DFT results

Calculations on the (110) orthorhombic Ti2V2GaS8 surface [Imm2, #44] (slab thickness = 9.7 Å) with HISS (remark: doubtful) yield a CBM depth below vacuum of 5.08 eV.

Calculations on tetragonal Sr2PtNi3Ge4 [P-4m2, #115] with r2SCAN yield an electronic density of states near the Fermi level (within about 0.4 eV) of 0.549 states/eV per atom.

Calculations on monoclinic In5Ga2P4As3 [Cm, #8] with HSE06 yield a theoretical maximum gap around the Fermi energy of 0.622 eV and a theoretical electronic gap between occupied and empty levels of 0.622 eV.

Calculations on the (10-10) hexagonal WPt3 surface [P63/mmc, #194] (slab thickness = 9.5 Å) with LDA yield a work function φ of 5.51 eV.

Calculations on hexagonal Nb2Ni3Al [P63/mmc, #194] with r2SCAN yield a formation energy from the elements of -0.35 eV atom⁻¹.

Calculations on a Mg dopant on an Ag site in trigonal AgZn7Ga4 [P-3m1, #164] (1 of 4 replaced) with HSE06 yield a substitution energy E_sub of -0.13 eV.

Calculations on trigonal TaNbMo5P7 [P3m1, #156] with r2SCAN+D3(BJ)-ATM+SOC yield an electronic density of states near the Fermi level (within about 0.4 eV) of 0.414 states/eV per atom.

Calculations on a neutral Br vacancy (next to 1 I) in triclinic KIBr6 [P-1, #2] (pure-element reservoirs, 24-atom supercell) with LDA (remark: doubtful: it includes the strain energy of another functional's geometry) yield a formation energy E_f of 1.29 eV.

Calculations on the (11-20) rhombohedral CuGePSe surface [R3m, #160] (slab thickness = 9.6 Å) with PBEsol yield a surface energy σ of 0.59 J m-2.

With r2SCAN, we obtain for the (100) orthorhombic Rb2PtTe2 surface [Immm, #71] (slab thickness = 10.0 Å) a surface energy σ of 0.70 J m-2.

Calculations on a (110) film of ScPt2In (approximately 7 Å thick) with PBEsol yield a lattice parameter a of 4.858 Å, a unit-cell edge length b of 5.865 Å, a ⟨dNN⟩ of 2.751 Å and a thickness d from the bottommost to the topmost atom of 5.274 Å.

Calculations on the (001) monoclinic Ta2NiSi2 surface [C2/m, #12] (slab thickness = 8.0 Å) with r2SCAN yield a theoretical electronic band gap of 0.00 eV.

Calculations on the (010) monoclinic Ta2W2C3Si surface [C2/m, #12] (slab thickness = 7.7 Å) with r2SCAN yield a work function φ of 4.38 eV.

With DD-RSH-CAM, we obtain for orthorhombic K2CuP [Cmcm, #63] a theoretical maximum gap around the Fermi energy of 2.517 eV and a theoretical electronic gap between occupied and empty levels of 2.517 eV.

Calculations on Se substituting for O in H4CdCN2OCl2 [P-1] (1 in 4) with TASK yield a theoretical maximum gap around the Fermi energy of 4.308 eV and a theoretical electronic gap between occupied and empty levels of 4.308 eV.

With mBEEF, we obtain for a neutral O vacancy (site 8 of 8) in BiTeO4 [Cc] (24-atom cell, from the pure elements) (remark: doubtful: it includes the strain energy of another functional's geometry) a formation energy E_f of 2.03 eV.

Calculations on Cu3Ge [Pm-3m] with r2SCAN yield a lattice parameter a of 3.673 Å, a D_calc of 8.819 g/cm³, a ⟨dNN⟩ of 2.598 Å and a shortest interatomic distance of 2.598 Å.

Calculations on the (100) tetragonal Mg5LaY2 surface [I4/mmm, #139] (slab thickness = 10.6 Å) with PBEsol yield a work function φ of 3.54 eV.

With r2SCAN, we obtain for orthorhombic Cu3VSe2Te2 [Cmm2, #35] a lattice parameter a of 8.005 Å, a unit-cell edge length b of 8.271 Å and a cell length c of 5.733 Å.

With BEEF-vdW, we obtain for a neutral Se-on-S antisite defect in rhombohedral Pb7S6Se [R-3, #148] (28-atom simulation cell) a theoretical maximum gap around the Fermi energy of 0.556 eV and a theoretical electronic gap between occupied and empty levels of 0.556 eV.

With r2SCAN, we obtain for the (11-20) rhombohedral BaHfP2 surface [R-3m, #166] (slab thickness = 7.8 Å) a ⟨dNN⟩ of 2.685 Å, a separation of the film's two opposite outermost atomic planes of 6.561 Å and a shortest interatomic distance of 2.474 Å.

With r2SCAN, we obtain for a Se dopant on a N site (site 2 of 3) in rhombohedral Hf3Zr4N7 [R3, #146] (1 of 14 replaced) (remark: doubtful) a substitution energy E_sub of 4.41 eV.

Calculations on the (0001) trigonal Ti6Bi2N surface [P-3m1, #164] (slab thickness = 4.8 Å) with r2SCAN yield an electronic density of states near the Fermi level (within about 0.2 eV) of 1.302 states/eV per atom.

With r2SCAN+D3(BJ), we obtain for a neutral Ca vacancy in tetragonal Ca2MgZn4Ge3 [P-4m2, #115] (pure-element reservoirs, 30-atom supercell) (remark: doubtful: it includes the strain energy of another functional's geometry) a formation energy E_f of 3.11 eV.